Simulation summary

1. Si(100)-(2×1):Cl with one Cl on each dimer atom, etch step (*Si)2GeCl2 → the surface without it + GeCl2(g) (GeCl2 leaving; once the site has reacted with 1 Cl2; Ge in place of the reacting Si atom), 1.18 nm² cell: r2SCAN+rVV10 (remark: includes the strain of a crowded layer) r‡(Ge-Si), shorter of two cleaved bonds 2.55 Å, r‡(Ge-Si), longer of two cleaved bonds 3.49 Å, lower bound for the TS imaginary mode (magnitude) 50 cm^-1